DFT results

DFT-HSE06 predicts that the (B_{Al} + B_{Al}) complex in 2H-aluminum nitride (charge +1, spin 1/2, about C1 symmetry, nucleus: Al with 4 N at 1.88 to 1.93 Å, 4.29 Å from the atom with the most spin) has a ²⁷Al quadrupolar coupling constant of 2.21 MHz, a η of 0.68, a spin-up minus spin-down electron count in the atom's Voronoi cell of 0.011 electrons, a s-orbital spin population in the atom's PAW sphere of 0.002 electrons, a Np↑ − Np↓ in the atom's PAW sphere of 0.006 electrons and a d contribution to the site's PAW-sphere spin magnetisation of 0.002 electrons.